Within r²SCAN, rhombohedral barium titanate(10-10) (space group R3m) (a half layer of O termination above BaTiO) is found to have a γ_avg of 0.95 J/m^2, a bulk CBM minus lowest unoccupied surface-state energy of 0.35 eV and a mean direction-averaged surface stress (tensile positive) of 0.8 N/m.
Ni20P13Y6(10-10) (space group P-6) (Ni termination above NiP and, on the other side, Y termination above P) was studied in r²SCAN, where its γ_avg equals 1.60 J/m^2 and its mean direction-averaged surface stress (tensile positive) equals 1.1 N/m.
Within r²SCAN, NiPdTi4(100) (space group P4/mmm) (Ti2Ni termination above Ti2Pd and, on the other side, Ti2Pd termination above Ti2Ni) is found to have a γ_avg of 2.34 J/m^2 and a mean direction-averaged surface stress (tensile positive) of 2.4 N/m.
The (10-11) surface of Ba3Ga2Al3 (space group P63/mmc) (ending in Al over Ba and, on the other side, ending in Ba over Ga) was studied in r²SCAN, where its γ_avg equals 0.64 J/m^2 and its mean direction-averaged surface stress (tensile positive) equals 0.2 N/m.
GeNi4Si3(10-1) (space group Pm) (Ge termination above Si and, on the other side, Si termination above Si and Ni) was studied in r²SCAN, where its γ_avg equals 1.81 J/m^2 and its mean direction-averaged surface stress (tensile positive) equals 3.0 N/m.
The (111) surface of SrMg (space group Pm-3m) (ending in Mg over Sr and, on the other side, ending in Sr over Mg) was studied in r²SCAN, where its γ_avg equals 0.59 J/m^2 and its mean direction-averaged surface stress (tensile positive) equals 0.2 N/m.
Within r²SCAN, CP2Sc6Se3(001) (space group C2/m) (a half layer of P termination above Sc) is found to have a γ_avg of 1.48 J/m^2 and a mean direction-averaged surface stress (tensile positive) of 1.0 N/m.
AlCu2InS3Se(100) (space group P1) (S termination above Al and, on the other side, Cu termination above S) was studied in r²SCAN, where its γ_avg equals 0.54 J/m^2 and its mean direction-averaged surface stress (tensile positive) equals -0.1 N/m.